| compound | case | theory | remark | result |
|---|---|---|---|---|
| surface-hydroxylated (-111)-oriented monoclinic HfO2 carrying 2.3 terminally bound and 2.3 bridged OH per nm² | reaction MoCl5 → MoCl4* + Cl* at a full inhibitor layer of aniline (bound by aniline + OH* → C6H6N* + H2O; 4.6 per nm²), 1.31 nm² surface unit cell, gas-phase pressure of 10 Pa | transition-state theory on r2SCAN+rVV10 | not checked against measurements; from a constrained structure, not a true saddle; the final products' energy is unknown; with estimated vibrations | log10 of the site-normalized net reaction rate in s⁻¹ at 250 °C, with competing channels neglected -53.1; log10 of the site-normalized net reaction rate in s⁻¹ at 400 °C, with competing channels neglected -41.4; log10 of the site-normalized net reaction rate in s⁻¹ at 550 °C, with competing channels neglected -34.0 |
| bare Cu(111) | reaction Al(iBu)3 → C12H26Al* + H* (by C-H scission; Al(iBu)3 = triisobutylaluminium) at a full inhibitor layer of aniline (bound by aniline → C6H6N* + ½ H2; 5.4 per nm²), 1.48 nm² cell, gas at 10 Pa | transition-state theory on r2SCAN+rVV10 | not checked against measurements; a surface atom is drawn up, over an unknown barrier; an unconfirmed saddle; assumes that the H is carried off; other bonds change too; with estimated vibrations | log10 of the site-normalized net reaction rate in s⁻¹ at 150 °C, with competing channels neglected -19.3; log10 of the site-normalized net reaction rate in s⁻¹ at 250 °C, with competing channels neglected -16.1; log10 of the site-normalized net reaction rate in s⁻¹ at 350 °C, with competing channels neglected -13.8 |